Crystal	Symmetry	Method	Magnetization M [μB/atom]
Pa4N6Te	I4/mmm	DFT (r2SCAN)	0.00
lithium niobium oxide Li₆Nb₂O₇	P-1, No. 2	DFT (r2SCAN)	0.00
intermetallic Ba₇Ag₂Bi	Cmc2₁, No. 36	r²SCAN+rVV10	0.00
Sr₁₆W₈O₃₉S	P1, No. 1	DFT (r2SCAN)	0.00